BaZrSn (P4/nmm) / a learned potential, on slabs that it relaxed and DFT didn't / mean surface energy of the equilibrium shape, from slabs that a learned potential relaxed and DFT didn't: 0.54 J/m² / share of the equilibrium shape on its main form of face, from slabs that a learned potential relaxed and DFT didn't: 60 % / flatness of the equilibrium shape, from slabs that a learned potential relaxed and DFT didn't: 3.02 / elongation of the equilibrium shape, from slabs that a learned potential relaxed and DFT didn't: 1 / sphericity of the equilibrium shape, from slabs that a learned potential relaxed and DFT didn't: 0.75
Mo5Si3C (P6_3/mcm), face: (0 0 1) / a learned potential, on slabs that it relaxed and DFT didn't / mean surface energy of the equilibrium shape, from slabs that a learned potential relaxed and DFT didn't: 2.74 J/m² / share of the equilibrium shape on its main form of face, from slabs that a learned potential relaxed and DFT didn't: 35 % / flatness of the equilibrium shape, from slabs that a learned potential relaxed and DFT didn't: 1.06 / elongation of the equilibrium shape, from slabs that a learned potential relaxed and DFT didn't: 1 / sphericity of the equilibrium shape, from slabs that a learned potential relaxed and DFT didn't: 0.98 / share of the equilibrium shape on {001}, from slabs that a learned potential relaxed and DFT didn't: 2 %